DFT results

## PbAt2, sheet, two layers, parallel, At over Pb
r²SCAN+rVV10 results
electron affinity χ: 3.81 eV